First-principles data

Formula & Space group & Method & Result \\
\hline
orthorhombic Ca$_{3}$Pt$_{3}$Al & Cmcm & r²SCAN & ρλ product along the least favorable axis 35.7 ×10⁻¹⁶ Ω m² \\
Ti5Ir4In & P4/mmm & r²SCAN & DOS at E$_{F}$ 0.58 per eV per atom \\